Calculated properties

According to HSE06, LiBeBO$_3$ (Cc) has a calculated band gap of 8.49 eV.
According to r2SCAN, Cu3MgS8 (R-3) has a least plasma energy over polarisations of 3.06 eV, a share of sunlight that a flat surface absorbs of 61 %, a plasmonic quality −ε1/ε2 at 633 nm of 0.00, a reflectance at 633 nm of 7 %, a transmittance of daylight through a film 10 nm thick of 84 % and a contrast of the reflectance between polarisations at 633 nm of 3 points.
At the r2SCAN+rVV10 level, ordered Cd$_{0.75}$Zn$_{0.25}$Se (P$\bar{4}$3m) shows a formation energy of -0.74 eV per atom.
At the r2SCAN level, K$_3$MoO$_3$F$_3$ (R3) shows a static dielectric constant of 6.6.